Computed values

At the r2SCAN+rVV10//rev-vdW-DF2 level, the surface reaction MoOF4_ads → MoF4_ads + O_ads on Mo(110) with 7.1 × 10¹⁴ cm⁻² of preadsorbed CH3 (1.12 nm² cell) (remark: the same calculation in rev-vdW-DF2 missed its lab check on clean surfaces' barriers; the layer rearranges into a higher form than its reference, and a lower one may exist; any barrier to entering the layer is left out) shows a TS energy vs. gas-phase reactant of -2.10 eV.

According to optB88-vdW//rev-vdW-DF2, the surface reaction Ir(CH2CHCH2)(CO)3_ads → Ir(CH2CHCH2)(CO)2_ads + CO_ads on Ir(211) with an O precoverage of 7.7 × 10¹⁴ atoms/cm² (1.82 nm² cell) (remark: the same calculation in rev-vdW-DF2 missed its lab check on clean surfaces' barriers) has a TS energy vs. gas-phase reactant of -2.09 eV.

At the RPBE//rev-vdW-DF2 level, HCHO* → HCO* + H* on Ru(0001) precovered with 1.3 hfac nm⁻² (1.59 nm² cell, hfac: hexafluoroacetylacetonate) (remark: any barrier to entering the layer is left out) shows a TS energy vs. gas-phase reactant of -0.46 eV.

According to RPBE//rev-vdW-DF2, the reaction HCOOH* → COOH* + H* on Rh(211) precovered with 9.4 CO per nm² (1.07 nm² cell) (remark: the barrier may be too high, as the path starts above the reactants' lowest state; any barrier to entering the layer is left out) has a TS energy vs. gas-phase reactant of 1.57 eV.